{"compound": "(0001) face of beta-Si3N4 carrying 6.0 OH and 6.0 NH groups per square nanometer", "system": "etch step (*N)Si(OH)3 + H2O(g) → *NH + Si(OH)4(g) (H2O breaking the last Si-N back bond; once the site has reacted with 2 H2O), 1.50 nm² cell", "method": "transition-state theory on rev-vdW-DF2//r2SCAN+rVV10", "remark": "r2SCAN+rVV10 missed its lab check on barriers; the reference surface relaxed to a lower form; the surface is metastable, as it has a lower form", "log10 of the rate of crossing the barrier in s⁻¹ (from the gas at 1 Torr, per free site, 25 °C)": -18.4, "log10 of the rate of crossing the barrier in s⁻¹ (from the gas at 1 Torr, per free site, 250 °C)": -9.9, "log10 of the rate of crossing the barrier in s⁻¹ (from the gas at 1 Torr, per free site, 600 °C)": -5.2, "log10 of the rate constant of crossing the barrier in s⁻¹ (from the adsorbed state, 25 °C)": -17.0, "log10 of the rate constant of crossing the barrier in s⁻¹ (from the adsorbed state, 250 °C)": -4.4, "log10 of the rate constant of crossing the barrier in s⁻¹ (from the adsorbed state, 600 °C)": 2.3}
{"compound": "BN", "space_group": "#216", "system": "magnesium substituting for boron, charge 0, spin 1/2, about C3v symmetry, nucleus: N with 3 B at 1.50 to 1.51 Å and 1 Mg at 1.82 Å, 3.02 Å from the atom with the most spin, mean of 3 alike", "method": "PBEsol on HSE06 geometries", "isotropic ¹⁴N hyperfine coupling a [MHz]": 0.42, "axial ¹⁴N hyperfine coupling b (A∥ = a + 2b) [MHz]": 1.87, "quadrupole coupling eQVzz/h of ¹⁴N [MHz]": -3.08, "net spin on the atom (in its Voronoi cell) [electrons]": 0.031}
{"compound": "SiCl2F(a) → SiCl2(a) + F(a) on Ti5Si3(0001)-Si/Ti", "method": "rev-vdW-DF2", "remark": "the program warned about an electronic state; the barrier may be too low, as DFT didn't follow the whole path", "F-Si distance in the transition state (breaking bond) [Å]": 2.47, "magnitude of the transition state's imaginary frequency (rigid slab) [cm-1]": 90, "net Bader charge on the adsorbate in the transition state [e]": -1.19, "zero-point correction to the forward barrier [eV]": -0.03}
{"compound": "cleavage of the B–N bond between B(NH2)2 and NHB(NH2)2 by acid (H3O⁺) hydrolysis (aq), cluster model of BN", "system": "3 further explicit waters, etchant at 1 mol/L, associative path", "method": "LC-ωPBE-D3(BJ)/SMD//B3LYP-D4", "remark": "this method missed its lab check", "Gibbs energy of the third intermediate relative to the separated reactants (adduct, 25 °C) [kJ/mol]": -70.0, "Gibbs energy of the fourth intermediate relative to the separated reactants (adduct, 25 °C) [kJ/mol]": -31.2, "Gibbs energy of the fifth intermediate relative to the separated reactants (adduct, 25 °C) [kJ/mol]": -51.0, "Gibbs energy of the sixth transition state relative to the separated reactants (B-N breaks, 25 °C) [kJ/mol]": -12.6, "Gibbs energy of the product complex relative to the separated reactants (25 °C) [kJ/mol]": -40.4}
{"compound": "amorphous ternary oxide containing indium and gallium in a mole ratio of 2 to 1", "system": "O atom (bonded to 3 In and 1 Ga; 3.31 Å from the defect) at an O vacancy (charge +2; the missing O was bonded to 4 In; nearest metals In at 2.2 Å, In at 2.3 Å, In at 2.3 Å, In at 2.5 Å and In at 3.6 Å)", "method": "r2SCAN", "remark": "not checked against measurements; a learned potential made the glass; without the cell's charged background, about 0.2 eV higher per unit of positive charge; with the core hole its sign may differ", "initial-state O 1s binding-energy shift (relative to its element's mean in the defect-free film) [eV]": 0.75, "initial-state O 1s binding-energy shift (relative to the same atom without the defect) [eV]": 0.22}
{"compound": "gaseous PCl2(OiPr)", "system": "name: dichloro(isopropoxy)phosphine", "method": "binary-encounter-Bethe (BEB) theory on G0W0 levels//ωB97X-D3(BJ)", "remark": "not checked against measurements", "total electron-impact ionization cross section at 100 eV [Å²]": 19.4, "total electron-impact ionization cross section at 200 eV [Å²]": 15.3, "total electron-impact ionization cross section at 500 eV [Å²]": 8.89, "total electron-impact ionization cross section at 1000 eV [Å²]": 5.36}
{"compound": "rutile O2Ti", "system": "technetium substituting for titanium, charge -2, spin 3/2, about Cs symmetry, nucleus: O with 2 Ti at 1.93 to 1.95 Å and 1 Tc at 2.00 Å, 2.0 Å from the atom with the most spin", "method": "DD-PBE0 on HSE06 geometries", "remark": "this charge is never the stable one", "isotropic ¹⁷O hyperfine coupling a [MHz]": 0.79, "axial ¹⁷O hyperfine coupling b (A∥ = a + 2b) [MHz]": 1.34, "quadrupole coupling eQVzz/h of ¹⁷O [MHz]": -2.24, "net spin on the atom (in its Voronoi cell) [electrons]": 0.070}
{"compound": "rhombohedral AlLaO3", "system": "calcium–hafnium defect pair (Ca_La–Hf_Al), charge 0", "method": "r2SCAN", "remark": "such values missed their lab check", "initial-state O 1s binding-energy shift from the perfect crystal (one atom 3.2 Å from the defect's centre, the higher in value of 2 sorts there) [eV]": 0.36, "initial-state O 1s binding-energy shift from the perfect crystal (one atom 3.3 Å from the defect's centre, the lower in value of 2 sorts there) [eV]": -0.16, "initial-state O 1s binding-energy shift from the perfect crystal (one atom 3.3 Å from the defect's centre, the higher in value of 2 sorts there) [eV]": 0.36, "initial-state O 1s binding-energy shift from the perfect crystal (one atom 3.4 Å from the defect's centre) [eV]": 0.32, "initial-state O 1s binding-energy shift from the perfect crystal (one atom 3.9 Å from the defect's centre) [eV]": -0.14, "initial-state O 1s binding-energy shift from the perfect crystal (one atom 4.0 Å from the defect's centre) [eV]": -0.08}
{"compound": "polar orthorhombic (Pca21) Hf0.5Zr0.5O2 with Tb on 6.25% of the cation sites and compensating vacancies on 1.56% of the O sites", "system": "stress-free, one quasi-random Hf15Zr15Tb2O63 cell, uniform polarization reversal with the polar and spacer layers swapping roles", "method": "LDA", "remark": "not checked against measurements", "switching barrier [meV per formula unit]": 42.3, "energy of the reversed state relative to the start, with the dopants left in place [meV per formula unit]": 19.0, "spontaneous polarization (half the charge switched along c) [μC/cm²]": 51.0}
{"compound": "CHCHCH/Rh(100)", "method": "r2SCAN+rVV10//rev-vdW-DF2", "remark": "the same calculation in rev-vdW-DF2 missed its lab check", "formation energy (against CH4(g) and H2(g)) [eV]": 2.35}
{"compound": "the reaction cyclo[C(CH2)CHCHCHCH]* → cyclo[C(CH2)CCHCHCH]* + H* on Si-terminated ZrSi2(021) (axes c < a < b)", "method": "harmonic transition-state theory on rev-vdW-DF2", "remark": "this method missed its lab check on barriers", "log10 of the forward rate constant in s⁻¹ (200 °C)": 6.0, "log10 of the forward rate constant in s⁻¹ (300 °C)": 7.2, "log10 of the forward rate constant in s⁻¹ (400 °C)": 8.1, "log10 of the backward rate constant in s⁻¹ (300 °C, per site at unit coverages)": 3.1, "log10 of the reaction probability per collision from the gas (300 °C)": 0.0}
{"compound": "cubic BN (F-43m) with O on 3.12% of the N sites (2.7×10²¹ cm⁻³)", "system": "periodic array of neutral dopants, at the undoped r2SCAN lattice, no spin-orbit coupling", "method": "TASK on r2SCAN geometries", "remark": "the same calculation in HSE06 missed its lab check", "optical effective mass (undoped host with as many electrons in rigid bands) [m_e]": 0.420, "unscreened plasma energy (undoped host with as many electrons in rigid bands) [eV]": 2.95}
{"compound": "S diffusion along the coincidence interface between Ir (111) and the Al-terminated (0001) face of α-Al2O3", "system": "matched at 3:1 surface cells, rotated by 30°, Al2O3 strained by -1.1% and -1.1%", "method": "r2SCAN", "remark": "this method missed its lab check; an idealized interface; the cell's two interfaces act on each other across the thin layer", "migration barrier of the pair of substitutional S and a vacancy on Ir sites (along [-101]) [eV]": 2.01, "migration barrier of the pair of substitutional S and a vacancy on Ir sites (along [1-21]) [eV]": 2.01, "migration barrier of the S interstitial or interstitialcy (along [-101]) [eV]": 1.18, "migration barrier of the S interstitial or interstitialcy (along [1-21]) [eV]": 1.18}
{"compound": "Si2N2O on (001)-oriented Si", "system": "Si atom (bonded to 1 O at 1.66 Å and 3 Si at 2.41 to 2.47 Å; 1.4 Å from the defect's centre; 0.6 Å into the Si from the interface) at an O vacancy (charge 0; 0.1 Å into the Si from the interface) in a stack", "method": "HSE06", "remark": "one small model of the interface", "intrinsic-atomic-orbital (IAO) charge of Si (ground state) [e]": 0.51}
{"compound": "α-quartz O2Si", "system": "zirconium–hydrogen defect pair (Zr_Si–H_i), net spin 1 μB at charge 0 and 0 μB at charge -1, in a metastable form at charge 0", "method": "HISS + one-dimensional multiphonon theory with HSE06 coupling", "remark": "one charge is never the lowest (negative U); the carrier moves to other atoms on the way, and a lower barrier may exist; one vibration describes it poorly; other routes probably dominate; depends on where the coupling is taken; such values missed their lab check badly, and real capture can be far faster", "direct multiphonon capture cross-section at 300 K (hole capture at charge -1) [cm²]": 1.4e-20}
{"compound": "dissociation of adsorbed Si2H6 into adsorbed SiH3SiH2 and adsorbed H on the Si-terminated (011) surface of IrSi (b < a < c setting) precovered with 7.6 Si per nm²", "system": "1.57 nm² cell", "method": "harmonic transition-state theory on optB88-vdW//rev-vdW-DF2", "remark": "the same calculation in rev-vdW-DF2 missed its lab check on clean surfaces' barriers", "log10 of the forward rate constant in s⁻¹ (200 °C)": 9.9, "log10 of the forward rate constant in s⁻¹ (300 °C)": 10.2, "log10 of the forward rate constant in s⁻¹ (400 °C)": 10.4, "log10 of the backward rate constant in s⁻¹ (300 °C, per site at unit coverages)": 2.2, "log10 of the reaction probability per collision from the gas (300 °C)": -1.0}
{"compound": "monoclinic HfO2", "space_group": "#14", "system": "tantalum–zirconium defect pair (Ta_Hf–Zr_Hf), charge -1, spin 1, about C1 symmetry, nucleus: Zr with 7 O at 2.06 to 2.29 Å, part of the defect, 3.33 Å from the atom with the most spin", "method": "r2SCAN on HSE06 geometries", "remark": "hardly checked against measurements for such a metal; the isotropic part is numerically unsure by about 3 MHz; the isotropic part lacks core polarization; in a test radical the isotropic part was over 25% off the all-electron value", "isotropic ⁹¹Zr hyperfine coupling a [MHz]": 5.55}
{"compound": "O vacancy defect near the interface of an amorphous SiO2 film with a β-Ga2O3(-201) substrate", "system": "2.9 Å into the β-Ga2O3 from interface 1, total charge +1, reaction: H in the O vacancy → the vacancy + H on a nearby anion", "method": "HSE06", "remark": "one path at one site in one model; not checked against measurements", "forward barrier [eV]": 2.14, "reverse barrier [eV]": 1.47, "reaction energy (final less initial state) [eV]": 0.66}
{"compound": "3C-SiC", "space_group": "F-43m", "system": "C on Si's site next to a vacancy of Si, 3C polytype, charge -1, spin 3/2, about Cs symmetry, nucleus: C with 4 C at 1.57 to 1.67 Å, part of the defect, 1.57 Å from the atom with the most spin", "method": "DD-PBE0 on HSE06 geometries", "isotropic ¹³C hyperfine coupling a [MHz]": -7.74, "axial ¹³C hyperfine coupling b (A∥ = a + 2b) [MHz]": 0.39, "net spin on the atom (in its Voronoi cell) [electrons]": -0.007}
{"compound": "Ta(110) bearing 0.8 terrace F per nm²", "system": "etch step *TaF2 + *F → TaF3(g) (the Ta is an adatom, and takes F from the terrace), 1.23 nm² cell", "method": "r2SCAN+rVV10", "remark": "not checked against measurements", "reaction energy (to the adsorbed products, before desorption) [eV]": 0.87, "reaction energy (to the adsorbed product in its lowest form found) [eV]": 0.77}
{"compound": "HfO4Zr", "space_group": "#7", "system": "nitrogen–tungsten defect pair (N_O–W_Hf), polar orthorhombic phase, Hf and Zr in alternate (001) planes, charge -1, spin 1, on the O site with 2 Hf and 2 Zr at a mean 2.19 Å, about C1 symmetry, nucleus: Zr with 6 O at 2.07 to 2.27 Å and 1 N at 2.09 Å, 3.4 Å from the atom with the most spin", "method": "DD-PBE0 on HSE06 geometries", "remark": "hardly checked against measurements for such a metal; the isotropic part lacks core polarization", "axial ⁹¹Zr hyperfine coupling b (A∥ = a + 2b) [MHz]": 0.44}
{"compound": "amorphous InGaZnO4 with 6.9 OH per nm²", "system": "band of the Ga-O stretch of O bonded to Ga, In and Zn (mixed with the Zn-O stretch of O bonded to two Ga and two Zn; one mode per cell) at the reacting site before the step O-H* + O-ZnEt* → (O)2Zn* + C2H6 (earlier: ZnEt2 binds at O-H and loses Et as C2H6), 1.2 nm² cell", "method": "rev-vdW-DF2", "remark": "not checked against measurements; one small patch, and a learned potential made the glass; less sure, as it couples to atoms that were held", "infrared intensity (per cell, field normal to the surface) [km/mol]": 1.9}
{"compound": "amorphous ternary oxide containing indium and zinc in a mole ratio of 5 to 1", "system": "O atom (neighbours In at 2.04 Å (which has 3 O), In at 2.07 Å (6 O), In at 2.17 Å (6 O); 4.67 Å from the defect) at an O vacancy holding one H (charge 0; as H on metal; the missing O was bonded to 4 In; nearest metals In at 1.8 Å, In at 2.4 Å, In at 2.7 Å, In at 2.7 Å and Zn at 3.4 Å)", "method": "LAK on r2SCAN geometries", "remark": "not checked against measurements; a learned potential made the glass; it may ionize in a larger cell; this form is never the stable one in HSE06", "isotropic ¹⁷O hyperfine coupling [MHz]": -33.0, "principal ¹⁷O hyperfine value (smallest in size) [MHz]": -21.6, "principal ¹⁷O hyperfine value (middle in size) [MHz]": -21.8, "principal ¹⁷O hyperfine value (largest in size) [MHz]": -55.6}
{"compound": "unmodified copper (110)", "system": "ordered monolayer of the thiol C8H18S (R-SH → RS* + ½ H2, R = octyl), 4.46 molecules per nm², 2 per cell", "method": "rev-vdW-DF2", "remark": "this kind of calculation missed its lab check; without the metal adatoms that real thiolates bind; such tilts were far too large", "mean tilt of the tails from the surface normal [degrees]": 42.5}
{"compound": "Si0.5Ge0.5(100)-p(2×2) (clean, buckled dimers)", "system": "one impact of a neutral 5 eV H atom, incident along the normal, aimed at a point 0.1 Å from the highest Si atom, on a line that passes 0.10 Å from Si 0.9 Å below the top and 1.97 Å from Ge 3.1 Å below the top, slab at 0 K, depths below the host's highest atom, negative above it", "method": "r2SCAN molecular dynamics", "remark": "one trajectory, not a mean", "kinetic energy of the projectile (at 0.3 fs) [eV]": 5.14, "kinetic energy of the projectile (at 2.3 fs) [eV]": 5.47, "kinetic energy of the projectile (at 4.2 fs) [eV]": 6.48, "kinetic energy of the projectile (at 6 fs) [eV]": 4.64, "kinetic energy of the projectile (at 6.9 fs) [eV]": 0.26, "kinetic energy of the projectile (at 9.1 fs) [eV]": 6.11}
{"compound": "gaseous AlMe2I", "system": "name: iododimethylaluminium", "method": "binary-encounter-Bethe (BEB) theory on G0W0 levels//ωB97X-D3(BJ)", "remark": "not checked against measurements", "electron-impact ionization rate coefficient (Maxwellian electrons, kT = 2 eV) [m³/s]": 6.1e-16, "electron-impact ionization rate coefficient (Maxwellian electrons, kT = 3 eV) [m³/s]": 4.6e-15, "electron-impact ionization rate coefficient (Maxwellian electrons, kT = 5 eV) [m³/s]": 2.7e-14, "electron-impact ionization rate coefficient (Maxwellian electrons, kT = 10 eV) [m³/s]": 1.3e-13}
{"compound": "gas-phase reaction Rh(hfac)(CO) + HCl → RhH(hfac)Cl(CO)", "system": "hfac: hexafluoroacetylacetonate", "method": "PW6B95-D3(BJ)//ωB97X-D3(BJ)", "remark": "the same calculation in ωB97M-V missed its lab check on activation energies", "transition-state enthalpy at 298 K (relative to the separated reactants, singlet path, step 2 of 2) [kJ/mol]": -71.2}
{"compound": "reactant complex of the gas-phase protolysis Ir(acac)(cod) + CH3CH(CH3)OH → Ir(CH3CH(CH3)O)(cod) + Hacac", "system": "singlet; Hacac: acetylacetone (enol), acac: acetylacetonate, cod: 1,5-cyclooctadiene", "method": "ωB97X-D3(BJ)", "Ir-O distance (bond that the reaction breaks) [Å]": 2.06, "Ir-O Mayer bond order (bond that the reaction breaks)": 0.85, "H-O distance (bond that the reaction breaks) [Å]": 0.97, "H-O Mayer bond order (bond that the reaction breaks)": 0.95, "Ir-O distance (bond that the reaction forms) [Å]": 3.93, "Ir-O Mayer bond order (bond that the reaction forms)": 0.00}
{"compound": "solid Os(C7H7O)(C5H5) (C7H7O has SMILES CC([O-])=C1C=CC=C1)", "system": "molecular crystal, space group P21/c, 4 formula units per primitive cell, hypothetical packing copied from the Ru analogue", "method": "r2SCAN-D4//rev-vdW-DF2", "remark": "the same calculation in rev-vdW-DF2 missed its lab check on differences between like compounds", "static sublimation energy (no vibrations) [kJ/mol]": 107.4, "sublimation enthalpy at 298 K [kJ/mol]": 101.0, "D4 dispersion part of the static sublimation energy [kJ/mol]": 58.5}
{"compound": "Al2AsSb", "space_group": "#115", "system": "cadmium substituting for aluminum, an ordered alloy", "method": "HSE06", "remark": "not converged with the cell's size; not checked against measurements", "zero phonon line (electron capture at charge 0) [eV]": 0.94, "relaxation energy (electron capture at charge 0) [eV]": 0.20, "mean phonon energy (electron capture at charge 0) [meV]": 34, "lower bound on the Huang Rhys factor (electron capture at charge 0)": 6.1, "classical barrier to nonradiative capture (electron capture at charge 0) [eV]": 0.67, "emission peak if radiative (electron capture at charge 0) [eV]": 0.74}
{"compound": "2H-MoTe2 (space group P63/mmc) with Os replacing 4.17% of the Mo atoms (5.4×10²⁰ cm⁻³)", "system": "bulk layered crystal, periodic array of neutral dopants, at the undoped r2SCAN+rVV10 lattice, site symmetry mm2, no spin-orbit coupling", "method": "TASK on r2SCAN+rVV10 geometries", "remark": "not checked against measurements", "shift on doping of the lowest level into which the conduction band edge splits [eV]": -0.044, "spectral weight of the lowest level into which the conduction band edge splits [%]": 29, "shift on doping of the second-lowest level into which the conduction band edge splits [eV]": 0.013, "spectral weight of the second-lowest level into which the conduction band edge splits [%]": 21, "shift on doping of the third-lowest level into which the conduction band edge splits [eV]": 0.078, "spectral weight of the third-lowest level into which the conduction band edge splits [%]": 10}
{"compound": "(100) silicon with a 2×1 dimer reconstruction and every dimer atom singly Cl-terminated", "system": "etch step ClF3(g) → ClF (near the surface, with no covalent bond to it) + F (held as an anion, near the surface but with no covalent bond to it) + F (on the site's own Si), with the surface's Si-Si parted (the first reaction of ClF3 near the Si-Si dimer bond of (*Si)2(*SiCl)SiCl), 1.18 nm² cell", "method": "r2SCAN+rVV10", "remark": "not checked against measurements", "adsorption energy before reaction (negative if bound) [eV]": -0.29}